binary-encounter-Bethe (BEB) theory on G0W0 levels//ωB97X-D3(BJ) run on gaseous Sc(NCO)3, name: tris(isocyanato)scandium (remark: not checked against measurements) finished: rate coefficient for ionization by electron impact (Maxwell–Boltzmann distribution, k_BT_e = 2 eV) = 2.3e-16 m³/s, rate coefficient for ionization by electron impact (Maxwell–Boltzmann distribution, k_BT_e = 3 eV) = 2.2e-15 m³/s, rate coefficient for ionization by electron impact (Maxwell–Boltzmann distribution, k_BT_e = 5 eV) = 1.7e-14 m³/s, rate coefficient for ionization by electron impact (Maxwell–Boltzmann distribution, k_BT_e = 10 eV) = 9.9e-14 m³/s
binary-encounter-Bethe (BEB) theory on G0W0 levels//ωB97X-D3(BJ) run on gaseous RhCp(CO)(N2), name: carbonyl(cyclopentadienyl)(dinitrogen)rhodium (remark: not checked against measurements) finished: rate coefficient for ionization by electron impact (Maxwell–Boltzmann distribution, k_BT_e = 2 eV) = 1.4e-15 m³/s, rate coefficient for ionization by electron impact (Maxwell–Boltzmann distribution, k_BT_e = 3 eV) = 7.7e-15 m³/s, rate coefficient for ionization by electron impact (Maxwell–Boltzmann distribution, k_BT_e = 5 eV) = 3.9e-14 m³/s, rate coefficient for ionization by electron impact (Maxwell–Boltzmann distribution, k_BT_e = 10 eV) = 1.8e-13 m³/s
binary-encounter-Bethe (BEB) theory on G0W0 levels//ωB97X-D3(BJ) run on gaseous NMe2, name: dimethylaminyl radical (remark: not checked against measurements) finished: rate coefficient for ionization by electron impact (Maxwell–Boltzmann distribution, k_BT_e = 2 eV) = 1.6e-16 m³/s, rate coefficient for ionization by electron impact (Maxwell–Boltzmann distribution, k_BT_e = 3 eV) = 1.4e-15 m³/s, rate coefficient for ionization by electron impact (Maxwell–Boltzmann distribution, k_BT_e = 5 eV) = 9.5e-15 m³/s, rate coefficient for ionization by electron impact (Maxwell–Boltzmann distribution, k_BT_e = 10 eV) = 5.3e-14 m³/s
binary-encounter-Bethe (BEB) theory on G0W0 levels//ωB97X-D3(BJ) run on gaseous SnCl(OH)3, name: chlorotrihydroxotin (remark: not checked against measurements) finished: rate coefficient for ionization by electron impact (Maxwell–Boltzmann distribution, k_BT_e = 2 eV) = 1.4e-16 m³/s, rate coefficient for ionization by electron impact (Maxwell–Boltzmann distribution, k_BT_e = 3 eV) = 1.6e-15 m³/s, rate coefficient for ionization by electron impact (Maxwell–Boltzmann distribution, k_BT_e = 5 eV) = 1.3e-14 m³/s, rate coefficient for ionization by electron impact (Maxwell–Boltzmann distribution, k_BT_e = 10 eV) = 7.5e-14 m³/s
binary-encounter-Bethe (BEB) theory on Hartree-Fock orbitals with an ωB97M-V threshold run on gaseous Rh(dmae), name: (2-dimethylaminoethoxo)rhodium (remark: not checked against measurements; a ground state's spin is unsure; spin-contaminated) finished: rate coefficient for ionization by electron impact (Maxwell–Boltzmann distribution, k_BT_e = 2 eV) = 1.6e-15 m³/s, rate coefficient for ionization by electron impact (Maxwell–Boltzmann distribution, k_BT_e = 3 eV) = 7.8e-15 m³/s, rate coefficient for ionization by electron impact (Maxwell–Boltzmann distribution, k_BT_e = 5 eV) = 3.7e-14 m³/s
binary-encounter-Bethe (BEB) theory on G0W0 levels//ωB97X-D3(BJ) run on gaseous Ni(CO)2(NMe3), name: dicarbonyl(trimethylamine)nickel (remark: not checked against measurements) finished: rate coefficient for ionization by electron impact (Maxwell–Boltzmann distribution, k_BT_e = 2 eV) = 1.1e-15 m³/s, rate coefficient for ionization by electron impact (Maxwell–Boltzmann distribution, k_BT_e = 3 eV) = 5.7e-15 m³/s, rate coefficient for ionization by electron impact (Maxwell–Boltzmann distribution, k_BT_e = 5 eV) = 2.9e-14 m³/s, rate coefficient for ionization by electron impact (Maxwell–Boltzmann distribution, k_BT_e = 10 eV) = 1.4e-13 m³/s
binary-encounter-Bethe (BEB) theory on G0W0 levels//ωB97X-D3(BJ) run on gaseous Si2Me6, name: hexamethyldisilane (remark: not checked against measurements) finished: rate coefficient for ionization by electron impact (Maxwell–Boltzmann distribution, k_BT_e = 2 eV) = 7e-16 m³/s, rate coefficient for ionization by electron impact (Maxwell–Boltzmann distribution, k_BT_e = 3 eV) = 5.7e-15 m³/s, rate coefficient for ionization by electron impact (Maxwell–Boltzmann distribution, k_BT_e = 5 eV) = 3.8e-14 m³/s, rate coefficient for ionization by electron impact (Maxwell–Boltzmann distribution, k_BT_e = 10 eV) = 2e-13 m³/s
binary-encounter-Bethe (BEB) theory on G0W0 levels//ωB97X-D3(BJ) run on gaseous WF3(NH2), name: amidotrifluorotungsten (remark: not checked against measurements) finished: rate coefficient for ionization by electron impact (Maxwell–Boltzmann distribution, k_BT_e = 2 eV) = 3e-16 m³/s, rate coefficient for ionization by electron impact (Maxwell–Boltzmann distribution, k_BT_e = 3 eV) = 2.1e-15 m³/s, rate coefficient for ionization by electron impact (Maxwell–Boltzmann distribution, k_BT_e = 5 eV) = 1.2e-14 m³/s, rate coefficient for ionization by electron impact (Maxwell–Boltzmann distribution, k_BT_e = 10 eV) = 6.6e-14 m³/s
binary-encounter-Bethe (BEB) theory on G0W0 levels//ωB97X-D3(BJ) run on gaseous SiHBr3, name: tribromosilane (remark: not checked against measurements) finished: rate coefficient for ionization by electron impact (Maxwell–Boltzmann distribution, k_BT_e = 2 eV) = 4e-16 m³/s, rate coefficient for ionization by electron impact (Maxwell–Boltzmann distribution, k_BT_e = 3 eV) = 3.7e-15 m³/s, rate coefficient for ionization by electron impact (Maxwell–Boltzmann distribution, k_BT_e = 5 eV) = 2.5e-14 m³/s, rate coefficient for ionization by electron impact (Maxwell–Boltzmann distribution, k_BT_e = 10 eV) = 1.2e-13 m³/s
binary-encounter-Bethe (BEB) theory on G0W0 levels//ωB97X-D3(BJ) run on gaseous BH2(NMe3), name: dihydrido(trimethylamine)boron (remark: not checked against measurements) finished: rate coefficient for ionization by electron impact (Maxwell–Boltzmann distribution, k_BT_e = 2 eV) = 1.6e-15 m³/s, rate coefficient for ionization by electron impact (Maxwell–Boltzmann distribution, k_BT_e = 3 eV) = 6.7e-15 m³/s, rate coefficient for ionization by electron impact (Maxwell–Boltzmann distribution, k_BT_e = 5 eV) = 2.8e-14 m³/s, rate coefficient for ionization by electron impact (Maxwell–Boltzmann distribution, k_BT_e = 10 eV) = 1.2e-13 m³/s
binary-encounter-Bethe (BEB) theory on G0W0 levels//ωB97X-D3(BJ) run on gaseous PCl2(OtBu), name: (tert-butoxy)dichlorophosphine (remark: not checked against measurements) finished: rate coefficient for ionization by electron impact (Maxwell–Boltzmann distribution, k_BT_e = 2 eV) = 4.1e-16 m³/s, rate coefficient for ionization by electron impact (Maxwell–Boltzmann distribution, k_BT_e = 3 eV) = 3.9e-15 m³/s, rate coefficient for ionization by electron impact (Maxwell–Boltzmann distribution, k_BT_e = 5 eV) = 2.8e-14 m³/s, rate coefficient for ionization by electron impact (Maxwell–Boltzmann distribution, k_BT_e = 10 eV) = 1.5e-13 m³/s
binary-encounter-Bethe (BEB) theory on G0W0 levels//ωB97X-D3(BJ) run on gaseous NbH5, name: niobium pentahydride (remark: not checked against measurements) finished: rate coefficient for ionization by electron impact (Maxwell–Boltzmann distribution, k_BT_e = 2 eV) = 2.4e-16 m³/s, rate coefficient for ionization by electron impact (Maxwell–Boltzmann distribution, k_BT_e = 3 eV) = 2.1e-15 m³/s, rate coefficient for ionization by electron impact (Maxwell–Boltzmann distribution, k_BT_e = 5 eV) = 1.4e-14 m³/s, rate coefficient for ionization by electron impact (Maxwell–Boltzmann distribution, k_BT_e = 10 eV) = 6.6e-14 m³/s